DFT results

According to DFT-r2SCAN, Zr11VO24 [P1] has a min ω_opt(Γ) of 94 cm^-1.

At the r2SCAN+U level, NbV3O8 [Cm] shows a min ω_opt(Γ) of 123 cm^-1.

According to r2SCAN+rVV10, AgZn2InTe4 [I-42m] has a min ω_opt(Γ) of 40 cm^-1, a max. Gamma-point phonon frequency (incl. LO/TO splitting) of 193 cm^-1 and an inverse effective dielectric constant (1/ε∞ − 1/ε_0) of 0.0257.

At the DFT-r2SCAN level, NaTa3N5 [Cmcm] shows a min ω_opt(Γ) of -114 cm^-1 and a frequency of the highest optical mode at q = 0 neglecting LO–TO splitting of 806 cm^-1.

At the r2SCAN+rVV10 level, B3 zinc(II) oxide shows a min ω_opt(Γ) of 398 cm^-1 and a max. Gamma-point phonon frequency (incl. LO/TO splitting) of 566 cm^-1.

At the r2SCAN+rVV10 level, Ba5In4Sb6 [Pmmn] shows a min ω_opt(Γ) of 34 cm^-1, a max. Gamma-point phonon frequency (incl. LO/TO splitting) of 184 cm^-1 and a highest principal value of the static permittivity tensor ε(0) of 19.2.

At the r2SCAN+U level, In2V2O7 [C2/m] shows a min ω_opt(Γ) of 121 cm^-1.

At the r2SCAN+U level, melilite-type Ba2CoSi2O7 shows a min ω_opt(Γ) of 59 cm^-1.

According to r2SCAN+rVV10, CdIn3AsTe4 [P1] has a min ω_opt(Γ) of 50 cm^-1, a max. Gamma-point phonon frequency (incl. LO/TO splitting) of 225 cm^-1 and a highest principal value of the static permittivity tensor ε(0) of 12.6.

At the DFT-r2SCAN level, SrLaZnRuO6 [Pc] shows a min ω_opt(Γ) of 86 cm^-1.

At the r2SCAN+rVV10 level, GaSCl [Pca21] shows a min ω_opt(Γ) of 59 cm^-1, a max. Gamma-point phonon frequency (incl. LO/TO splitting) of 429 cm^-1 and a static dielectric constant perpendicular to the layers of 4.42.

At the r2SCAN+U level, FeSbO4 (iron(III) antimonate) [Cmmm] shows a min ω_opt(Γ) of 134 cm^-1.

At the r2SCAN+rVV10 level, defect chalcopyrite mercury indium selenide shows a min ω_opt(Γ) of 43 cm^-1 and a highest phonon frequency of 231 cm^-1.

At the r2SCAN+rVV10 level, NaInTe2 [I-42d] shows a min ω_opt(Γ) of 32 cm^-1, a max. Gamma-point phonon frequency (incl. LO/TO splitting) of 202 cm^-1 and an average frequency ω_avg of the polar lattice vibrations of 113 cm^-1.

According to DFT-r2SCAN, PaV3O6 [R3] has a min ω_opt(Γ) of 146 cm^-1.

According to r2SCAN+U, Cr3MoO6 [R3] has a min ω_opt(Γ) of 226 cm^-1.

At the r2SCAN+rVV10 level, YSbSe3 [Pnma] shows a min ω_opt(Γ) of 25 cm^-1, a max. Gamma-point phonon frequency (incl. LO/TO splitting) of 228 cm^-1 and an average frequency ω_avg of the polar lattice vibrations of 70 cm^-1.

According to r2SCAN+rVV10, stannite Cu2BeSnS4 has a min ω_opt(Γ) of 82 cm^-1, a max. Gamma-point phonon frequency (incl. LO/TO splitting) of 569 cm^-1 and a highest principal value of the static permittivity tensor ε(0) of 11.8.

According to r2SCAN+rVV10, In2SeS2 [I41md] has a min ω_opt(Γ) of 31 cm^-1, a max. Gamma-point phonon frequency (incl. LO/TO splitting) of 354 cm^-1 and an average frequency ω_avg of the polar lattice vibrations of 92 cm^-1.

At the r2SCAN+U+rVV10 level, wolframite-type manganese molybdate shows a min ω_opt(Γ) of 105 cm^-1.

According to r2SCAN+rVV10, Ti2SnO6 [P-31m] has a min ω_opt(Γ) of 26 cm^-1 and a max. Gamma-point phonon frequency (incl. LO/TO splitting) of 776 cm^-1.

At the DFT-r2SCAN level, Sc2V3O8 [C2] shows a min ω_opt(Γ) of 70 cm^-1.

At the r2SCAN+U level, MnWO4 [P2/c] shows a min ω_opt(Γ) of 90 cm^-1.

According to r2SCAN+rVV10, Ag2MgSiS4 [Pc] has a min ω_opt(Γ) of 32 cm^-1, a max. Gamma-point phonon frequency (incl. LO/TO splitting) of 545 cm^-1 and a highest principal value of the static permittivity tensor ε(0) of 7.64.